Simulation summary

* LaCo2Ge (space group P63/mmc): DFT (r2SCAN) Im ε_inter at ħω = 0.5 eV 47, Im ε_inter at ħω = 0.75 eV 30, Im ε_inter at ħω = 1 eV 21, Im ε_inter at ħω = 1.25 eV 21, Im ε_inter at ħω = 1.5 eV 20, Im ε_inter at ħω = 2 eV 16
* tetragonal Ca4 Sn1 Tl3 (space group P4/mmm): DFT (r2SCAN) Im ε_inter at ħω = 3 eV 7.5, Im ε_inter at ħω = 5 eV 5.6
* cubic In1 Rh2 Y1 (space group Fm3̄m): DFT (r2SCAN) Im ε_inter at ħω = 3 eV 12, Im ε_inter at ħω = 5 eV 6.9
* hexagonal P1 Pt1 Tb1 (space group P6̄m2): DFT (r2SCAN) Im ε_inter at ħω = 3 eV 8.5, Im ε_inter at ħω = 5 eV 11